Task: estimate the r2SCAN result for Cu replacing Si at the coincidence interface between tetragonal MoSi2 (110) and body-centred cubic Ta (110) (most stable solute site, one solute atom every 1.06 nm², 3:7 match of surface cells, rotated 24.7°, Ta strained 1.4% and -3.1% in-plane) (remark: an idealized interface, with no sites tried inside the Ta).
Answer: shortest Cu-Si distance from the solute 2.45 Å, shortest Cu-Mo distance from the solute 2.61 Å, shortest Cu-Ta distance from the solute 2.63 Å, Bader charge of the Cu solute -0.31 e and Voronoi volume of the Cu solute 13.8 Å³